Simulation summary

crystal, symmetry, method, rigidity modulus [GPa], elastic modulus [GPa], Poisson's ratio, calculated density [g cm⁻³], K [GPa], universal elastic anisotropy index
KBiF6, P42/mcm, r²SCAN, 2.7, 7.7, 0.44, 4.28, 20.5, 13
Sr2Zn4InSi3, P-4m2, r²SCAN, 38.9, 97.5, 0.25, 5.25, 66.0, 0.09
intermetallic TaNb14Ru, P4/mmm, r²SCAN, 35.2, 99.2, 0.41, 9.30, 185, 1.6
La3Cu4As4O2, I4/mmm, r²SCAN, 42.1, 109, 0.29, 7.05, 87.3, 0.44
lanthanum molybdenum oxide LaMo2O6, P21, r²SCAN+U, 46.3, 124, 0.34, 5.64, 125, 1.0
TiTaIrPt, I-4m2, r²SCAN, 102, 270, 0.32, 16.5, 250, 0.73
CrO(PO4), P-1, r²SCAN+U, 36.3, 88.2, 0.21, 3.27, 39.0, 3.1
intermetallic Zr3Rh4Cu, Pmmm, r²SCAN, 64.5, 173, 0.34, 9.54, 185, 0.25